{"compound": "substrate-free Hf0.5Zr0.5O2 film with a thickness of 6 cation layers, cut parallel to the (100) plane of the polar Pca21 crystal", "system": "polar axis along c, alternating Hf/Zr layers, 2 extra O per 26 Å² on each face, bound as peroxide", "method": "r2SCAN+rVV10", "remark": "not checked against measurements; the k-mesh can miss a band edge", "electron affinity (EA) based on the bulk conduction band edge, on the face with positive polarisation charge [eV]": 4.49, "electron affinity from the bulk CBM at the negative polar surface [eV]": 4.63}
{"compound": "isolated slab with 7 metal-atom layers built from bulk P21/c HfO2 in the (101) orientation", "system": "before adsorption", "method": "HSE06 on r2SCAN+rVV10 geometries", "remark": "not checked against measurements; the k-mesh can miss a band edge", "E_vac − E_CBM(bulk) averaged over both faces [eV]": 1.36}